Computed values

compound	case	functional	remark	core-level Mo 3d5/2 binding-energy shift (relative to Mo bonded to 2 O and 2 Cl in gaseous MoO2Cl2) [eV]
hydroxylated m-HfO₂(001) at a bridging OH coverage of 7.6 nm⁻²	Mo atom (bonded to 2 O and 2 Cl, and to O of the surface) of intact adsorbed MoO2Cl2, coverage 0.95 × 10¹⁴ cm⁻²	HSE06 ΔSCF on r2SCAN+rVV10 geometries	not checked against measurements; less sure, as electrons probably drifted into a level that the hole pulls down; less sure for a transition metal in a compound	-1.54